Simulation summary

[r2SCAN+rVV10] Sr2SiSe4(100) (Ama2, no. 40): surface energy = 0.6 J/m²
[r²SCAN] Ca7NiSc16Se32 (C2/m), (001) surface: surface energy = 0.5 J/m²
[r²SCAN] mercury zinc tin arsenide HgZn7Sn8As16 (I-4, no. 82), (213)-oriented surface: surface energy = 0.7 J/m²
[r²SCAN] intermetallic Mn11Pb8(100) (Pnma, no. 62): surface energy = 0.6 J/m²
[r²SCAN] Sr3Pt2Cu (Pnma), (201) surface: surface energy = 0.7 J/m²
[r²SCAN] scandium tungsten aluminum silicide Sc2W3Al2Si2 (Pnma, no. 62), (010)-oriented surface: surface energy = 2.1 J/m²
[r²SCAN] AuBe8Ge7As16 (I-4), (123) surface: surface energy = 1.0 J/m²
[r2SCAN+rVV10] MgZn3Te4 (P-43m), (210) surface: surface energy = 0.6 J/m²